Computed values

Compound  Symmetry  Functional  Remark  Hole effective mass (harmonic mean over directions) [m_e]
Zn3AsI3  Pm  LDA  -  0.281
In2Ga3Sb2As3  Imm2  HSE06  doubtful: the gap is so narrow that the bands may be inverted  0.057